Simulation summary

hybrid DFT (HSE06) predicts that a N substitutional on Te in Bi1 Sb1 Te3 in P2/m, no. 10 (ordered alloy, 2n site with mixed 1 Sb / 2 Bi coordination, mean neighbour distance 3.04 Å) has a minimum N–Sb interatomic distance in charge state -1 of 2.05 Å and a N displacement from the ideal lattice site, charge state -1 of 0.98 Å.
r²SCAN+rVV10 gives the polar Pca2₁ phase of ZrO$_{2}$ with 6.25 cat.% Ba and 6.25 cat.% W (σ = 0, Zr$_{28}$Ba$_{2}$W$_{2}$O$_{64}$ SQS (one configuration), lowest path found for P reversal of 32 f.u., no constraint on the path) (remark: not checked against measurements; its saddle is one of uniform reversal) an energy barrier to polarisation reversal, ΔE$_{b}$ of 1.1 meV per formula unit.
PBE0-D3(BJ)/SMD//B3LYP-D4 predicts that the reaction of SiF$_{3}$(SiH$_{2}$CH$_{3}$) with H$_{2}$O$_{2}$ in water to give SiF$_{3}$(OSiH$_{2}$CH$_{3}$) and H$_{2}$O (1 molar in pure water, molecules treated as undissociated, explicit solvent omitted) (remark: checked against only a few measurements) has a change in Gibbs energy on reaction at 25 °C of -521.9 kJ mol⁻¹.
r²SCAN+rVV10 gives the reaction Si-CH3 + HBr → Si-Br + CH4 of one molecule with one Si-CH3 bond in organosilicate glass (SiCOH) with one methyl group to three Si (modelled as Si30C10O55H30) (lowest found in a search over such bonds) (remark: barely checked against measurements; the glass is a bond-switching model; probably about 0.2 eV too low, to judge by coupled cluster on molecules) a transition-state energy relative to the gas-phase molecule and pristine glass of 1.31 eV.
harmonic transition-state theory on RPBE//rev-vdW-DF2 predicts that the reaction CCCH2CH2C(O)O* → CCCH2CH2CO* + O* on Ir(100) has a log10 of the forward rate coefficient in s⁻¹ at 200 °C of 7.2, a log10 of the forward rate coefficient in s⁻¹ at 300 °C of 8.1, a log10 of the forward rate coefficient in s⁻¹ at 400 °C of 8.7 and a log10 of the reverse rate constant in s⁻¹ at 300 °C, per site at unit coverages of 8.2.
HSE06 on r²SCAN geometries predicts that the O atom (of those within 4 Å) whose 1s level changes most at an O vacancy (charge +2) in amorphous phase of In-Ga-Zn-O with 1:1:4 cation stoichiometry (remark: such values missed their lab check; a learned potential made the glass; some sites include a lasting rearrangement of the glass) has a ¹⁷O NMR quadrupolar coupling magnitude abs(C_Q), averaged over 24 sites of 3.21 MHz, a smallest magnitude of C_Q = e²qQ/h for ¹⁷O among 24 sites of 1.02 MHz, a ¹⁷O NMR quadrupolar coupling magnitude abs(C_Q), highest of 24 sites of 5.96 MHz, a 1σ spread in the magnitude of C_Q(¹⁷O) across 24 sites of 1.52 MHz, an absolute value of C_Q(¹⁷O), averaged over the 4 sites with 1 Ga + 3 Zn coordination of 2.79 MHz and a ¹⁷O NQCC magnitude abs(C_Q), averaged over the 5 sites where it is bonded to 1 In, 1 Ga and 1 Zn of 5.06 MHz.
rev-vdW-DF2 gives the band of the antisymmetric N-C stretch of CH3 bonded to N (mixed with the rock of CH3 bonded to N; the higher in wavenumber of 2 such; one mode per cell) at the reacting site before the step SiMe3* → SiMe2* + Me* (earlier: SiMe3(NMe2) dissociates at its bond to NMe2) on bare (111)-oriented Al (A$_{cell}$ = 1.1 nm²) (remark: such values missed their lab check in r2SCAN+rVV10) a harmonic frequency of 1087 cm⁻¹.
DFT (PBEsol) gives tantalum at the Σ7 (111) twist boundary in face-centered cubic copper (1.16 nm² per solute atom) (remark: only its sign in r2SCAN was checked against measurements) a Rice-Wang ΔW$_{sep}$ per solute, no solute migration to a better surface site after cleavage (< 0 embrittling) of 0.71 eV.
DFT (r2SCAN) gives Rh on Zn's site in MgZn7Se8 in F-43m (an ordered alloy, on the 4b site with 4 Se neighbours at a mean 2.47 Å) a Q$_{Bader}$(Rh), q = +2 of 0.41 e, a Q$_{Bader}$(Rh), q = +1 of 0.43 e, a Q$_{Bader}$(Rh), q = 0 of 0.44 e and a Q$_{Bader}$(Rh), q = -1 of 0.25 e.
LAK + defect scattering theory predicts that an added S atom in CoSi2 in Fm-3m (having taken the site of one Co, which it pushed off) (remark: not checked against measurements; less reliable, as a host atom has left its site; probably only metastable against splitting into two defects) has a residual resistivity per atomic percent in the dilute limit of 21.9 μΩ cm per at.%.
r²SCAN+rVV10 predicts that the reaction HCl(g) → Cl* + H* (dissociative adsorption) at two atoms of one trimer (bare As and bare As) on (111)B-oriented InAs with a clean 2×2 surface (lateral cell area of 1.92 nm²) (remark: this method missed its lab check on barriers; a lower path may exist) has a surface reaction barrier from the adsorbed reactant, E$_{act}$ of 1.27 eV, a transition-state energy relative to the separated reactants of 0.98 eV and an energy barrier of the reverse step of 0.04 eV.
r²SCAN+rVV10 predicts that layered hexagonal AlN co-doped with 8.33 cat% Sr and 8.33 cat% Zr, held flat (σ = 0, single SQS configuration, Al$_{40}$Sr$_{4}$Zr$_{4}$N$_{48}$) (remark: not checked against measurements) has a unit-cell parameter a of 3.407 Å and a c-axis lattice parameter of 4.352 Å.
r²SCAN with a full core hole gives an O atom (neighbours Ga at 1.90 Å (which has 5 O), Ga at 2.00 Å (5 O), In at 2.08 Å (6 O), In at 2.20 Å (6 O)) in amorphous In-Ga-O with In:Ga = 1:1 (defect-free, melt-quenched sample 6, broadened by 1 eV, energy scale aligned to the experimental peak of ZnO) (remark: not checked against measurements; a learned potential made the glass) a σ$_{peak}$ (O K-edge absorption, 1st of 2 peaks) of 1.41 Mb and an O K-edge absorption cross section at the 2nd of 2 peaks of 0.72 Mb.
DFT (r2SCAN) predicts that Cd diffusion by exchange with a vacancy in Al3 Ni2 in P-3m1, no. 164 (substituting for Al, as a complex with a vacant Al site) (remark: not checked against measurements; the host rearranges differently round the pair and the lone vacancy; in the lowest pair an atom of Ni has filled the Al vacancy and left its own site empty) has an E$_{b}$(solute–vacancy), with E$_{b}$ > 0 for attraction of 0.35 eV.
binary-encounter-Bethe (BEB) theory on G0W0 levels//ωB97X-D3(BJ) predicts that gaseous GeF4(OMe2) (name: (dimethyl ether)tetrafluorogermanium) (remark: not checked against measurements) has a 15 eV total electron ionisation (EI) cross-section of 0.245 Å², a 20 eV total electron ionisation (EI) cross-section of 2.48 Å², a 30 eV total electron ionisation (EI) cross-section of 7.10 Å², a 50 eV total electron ionisation (EI) cross-section of 11.9 Å², a 70 eV total electron ionisation (EI) cross-section of 13.7 Å² and a 100 eV total electron ionisation (EI) cross-section of 14.3 Å².
DFT (r2SCAN) gives defect complex V_O + 2 H near the heterointerface of an amorphous HfO$_{2}$ film on amorphous InGaZnO$_{4}$ (d$_{int}$ = 2.0 Å (in a-InGaZnO$_{4}$, from interface #2)) (remark: one site in one model; one charge is only metastable; the glass itself may hold the carrier; the passivant doesn't stay bonded at the defect; the same calculation in HSE06 missed its lab check) an E(+4/+2) − E$_{V}$, with E$_{V}$ of amorphous InGaZnO$_{4}$ of 1.73 eV.
DFT (r2SCAN) gives a Ni substitutional on Al in alpha-aluminium oxide (total magnetic moment 0 μB for q = +1 and 1 μB for q = 0) (remark: this method missed its lab check) a (+/0) CTL above the VBM of 1.27 eV and a (+/0) CTL below the CBM of 5.88 eV.
PBEsol on r²SCAN geometries predicts that an extra Mo atom in amorphous GeSe (charge +4, Fermi level at mid-gap, mean over cells' lowest sites) (remark: not checked against measurements; a learned potential made the glass; charge or spin leaves the guest in some cells) has an E$_{sol}$ vs. bulk Mo of 1.59 eV and a solution energy relative to an isolated Mo atom of -5.53 eV.
RPBE//rev-vdW-DF2 gives N2H4 adsorbed on Rh(211) precovered with 1.7 (MeCp) per nm² (1.78 nm² cell) (remark: the same calculation in rev-vdW-DF2 missed its lab check on clean surfaces; the layer has a lower arrangement that the search missed) a binding energy to the surface (negative if bound) of -0.75 eV.
DFT (PBEsol) predicts that yttrium-doped HfO$_{2}$, antipolar orthorhombic phase (Pbca), 6.25% of cation sites doped, 1.56% of oxygen sites vacant as compensation (epitaxial constraint: polar phase (001), biaxial strain -2%, orientation of lowest energy for this phase, 1 SQS, Hf$_{30}$Y$_{2}$O$_{63}$) (remark: not checked against measurements) has an energy above the polar Pca2_1 film of -37.3 meV per formula unit.
DFT (r2SCAN) predicts that O trapped at a vacancy of Nb in niobium mononitride in P-6m2, no. 187 (relative to the vacancy-free host, O adjacent to 2 Nb and 4 N, H$_{2}$O as O source and H$_{2}$ as by-product, pure Nb as reservoir for the removed Nb) (remark: not checked against measurements) has a solution energy E$_{sol}$ excluding zero-point energy of 5.50 eV and a heat of solution with zero-point correction of 5.30 eV.
HSE06 on r²SCAN geometries gives diamond (Fd-3m structure) in which boron substitutes for 3.12% of the carbon atoms (5.5×10²¹ impurities per cubic centimeter) (regularly spaced neutral dopants, constrained to the pristine r2SCAN cell, no SO coupling) (remark: this method missed its lab check) a calculated carrier-induced bandgap shift at matched hole density (undoped host, uniform neutralising background) of -0.108 eV, a hole effective mass from the plasma frequency (undoped host in jellium, same p) of 0.530 mₑ and an unscreened Drude plasma frequency of the pure host with equivalent jellium-compensated hole doping of 3.80 eV.
RPBE on r²SCAN+rVV10 geometries gives one Sr atom on free-standing monolayer 1H-MoS2 with a 21.8° tilt boundary of pentagons and heptagons, with Mo-Mo bonds (remark: not checked against measurements; assumes that the spin changes freely) a penetration barrier through the sheet from the landing site of 7.14 eV.
HSE06//r²SCAN+rVV10 gives the reaction HCl(g) → HCl(surface, split or whole) on HCl-exposed β-Si$_{3}$N$_{4}$(10-10) with 4.5 NH$_{2}$/nm² and 4.5 NH/nm², after 6.0 HCl/nm² had adsorbed (A = 1.32 nm² per surface cell) (remark: not checked against measurements) a mean energy of reaction for building up this coverage from zero of -0.92 eV and an incremental reaction energy, averaged from 4.5 per nm² up to this coverage of -0.60 eV.